[a mean-field microkinetic model on rev-vdW-DF2 (worse than guessing on published processes)] thermal ALD cycle Ir(CH2CHCH2)3 / purge / CH3OH / purge for Ir on Ir(211), doses: 10 Pa for 2 s then 100 Pa for 10 s, with 5 s purges (remark: this model missed its lab check; every site acts as a step edge in the model; the precursor already loosens a ligand as it lands; the model has no sink for the precursor's carbon, so any that stays limits growth; no growth of Ir, with solid C favoured; that may be false, as this functional puts deposition too far uphill; a gap in growth may be false, as a full layer can jam in the model): net growth per cycle (GPC) of Ir at 200 °C = 0.00 atoms/nm²
[DD-r2SCAN] monoclinic HfO2 (space group P21/c), Mg on Hf's site next to a vacancy of O, in its lowest form at each charge (remark: not checked against measurements): algebraically smallest eigenvalue of P_ij, the elastic dipole tensor, in the -2 charge state with E_F at the valence-band edge (positive if the crystal expands) = -4.6 eV, intermediate principal value of the elastic dipole tensor (positive = expansive) for charge state -2, Fermi level at the VBM = -2.1 eV, P_1 in the -2 charge state for E_F = E_v (elastic dipole principal values ordered P_1 ≥ P_2 ≥ P_3, positive for dilatation of the crystal) = 7.0 eV
[DFT (PBEsol)] Si-site Al at the coincidence heterointerface of CoSi2(111) (Si termination) with Ru(0001), Γ = 1/0.86 atoms/nm², 7:13 interface supercell, twisted by 5.2°, Ru lattice strained 2% and 2% (remark: the same calculation in r2SCAN missed its lab check; an idealized interface, with no sites tried inside the Ru; the conductor would break within itself first): effect of solute on work of separation, per solute atom, Rice-Wang (positive = cohesion-enhancing, negative = embrittling), CoSi2-side fracture surface carrying the solute = 0.24 eV
[r2SCAN with HSE06 band edges + a polaron self-interaction correction] ferroelectric LiTaO3, Al incorporated on the Ta sublattice, at the chemical-potential limit giving the lowest formation energy, Δμ(Al) = -6.71 eV, Δμ(Ta) = -8.47 eV (elemental references) (remark: not checked against measurements): defect formation energy at the valence band maximum (q = -1) = 4.90 eV
[r2SCAN ΔSCF on r2SCAN+rVV10 geometries] pristine NiAl(110), surface Ni atom (bonded to H, 6 Al and 4 Ni, and to Si of the adsorbate; level with the adsorbate-free surface's top heavy atom; one of 2 alike) beside reacted trisilylamine (split into H7NSi3 (on Al and Ni) and 2 × H (on Ni)), at a coverage of 1.08/nm² (remark: its lab check passed, but had no case like this; other products may be lower): Fermi-referenced Ni 2p3/2 XPS binding energy calibrated to a single measured peak = 853.14 eV, XPS chemical shift of Ni 2p3/2 from the substrate component = 0.27 eV, initial-state contribution to the substrate-referenced nickel 2p3/2 binding-energy shift = 0.32 eV, final-state term of ΔE_B(Ni 2p3/2) relative to the substrate peak = -0.05 eV
[r2SCAN meta-GGA] monoclinic Ga2O3, Hf–C defect pair (Hf_Ga–C_O), charge -1, at a 6-fold site of Ga and a 4-fold site of O, C1 symmetry, atom: the defect's C, with 3 Ga and 1 Hf as neighbours: maximum eigenvalue of the atom's 3×3 on-site Hessian block (all other atoms frozen) = 35.3 eV/Å², on-site force constant along the intermediate principal axis (all other atoms fixed) = 22.2 eV/Å², minimum principal value of the onsite force-constant tensor Φ_ii (all other atoms clamped) = 17.5 eV/Å²
[ωB97M-V/C-PCM//B3LYP-D4] aqueous cleavage of the Ti-N bond of Ti(OOH)(OH)2-NHTi(OH)3 (a cluster model of titanium nitride in peroxide) by HF, 3 additional explicit water molecules, 1 M etchant, pathway in which the metal first binds the incoming group (remark: this method missed its lab check; includes the metal's uptake of water; the metal may hold too few waters; forms with a further bridge, which can be much lower, were left out): free energy of the pre-reaction complex with respect to the isolated reactants at 25 °C = 16.2 kJ mol⁻¹, ΔG_TS1 referenced to the separate reactants (Ti–F bond making and H transfer, T = 25 °C) = 21.1 kJ mol⁻¹, ΔG(INT) relative to isolated reactants (bond unbroken, new metal-bound group other than H₂O, T = 25 °C) = -46.2 kJ mol⁻¹, ΔG‡(TS2) with respect to the separated reactants for Ti–N bond scission at 25 °C = -10.0 kJ mol⁻¹, Gibbs free energy of the product complex relative to the separated reactants at 25 °C = -70.7 kJ mol⁻¹
[r2SCAN+rVV10 with HSE06 band edges + a polaron self-interaction correction] wurtzite CdS (space group P6_3mc), Cu incorporated on the Cd sublattice, each chemical potential set to the energy per atom of the pure element (remark: not checked against measurements): energy of defect formation with the Fermi level at the gap centre = 1.50 eV, lowest-formation-energy charge state at midgap = 0.00 e
[r2SCAN ΔSCF] In-Ga-Zn oxide (amorphous, 3:1:2 metal atomic ratio), O atom (neighbours Ga at 1.81 Å (which has 4 O), Zn at 1.90 Å (5 O), In at 2.23 Å (6 O); 3.4 Å from the defect) at an O vacancy (charge 0; the missing O was bonded to 2 In and 1 Ga; nearest metals In at 1.7 Å, In at 2.3 Å, Ga at 2.4 Å, Ga at 3.1 Å and Zn at 3.5 Å) (remark: not checked against measurements; a learned potential made the glass; it may ionize in a larger cell): O 1s XPS binding energy shift vs. the mean over O atoms in the defect-free film = -0.52 eV
[r2SCAN on r2SCAN+rVV10 geometries] bare Rh(111) slab, surface Rh atom (bonded to H and 9 Rh; level with the adsorbate-free surface's top heavy atom; one of 3 alike) beside adsorbed atomic H, at a coverage of 1.01/nm²: atoms-in-molecules (AIM) charge on Rh in the ground state = 0.00 e, Bader charge of Rh with the core hole (hole charge included) = -0.12 e
[HSE06 on r2SCAN geometries] GaAs:Se (F-43m, [Se] = 1.4×10²¹ cm⁻³, 6.25% of the As sublattice), non-SOC calculation, ordered array of neutral impurities, host at its undoped r2SCAN lattice constants (remark: this method missed its lab check; the sampled k-points may miss some valleys): electron effective mass from the plasma frequency = 0.239 m₀, unscreened plasma energy ħω_p = 2.81 eV
[HSE06 (relaxed in HSE06)] V_O containing one H in a-InGaZnO4 (remark: a learned potential made the glass; not checked against measurements): spread (1σ) over sites in the reaction energy per H of H2 gas filling the vacancy, with charge 0 empty and +1 filled and the Fermi energy at the CBM = 0.35 eV, spread (1σ) over sites in the reaction energy per H of H2 gas filling the vacancy, with charge +2 empty and +1 filled and the Fermi energy at the CBM = 0.43 eV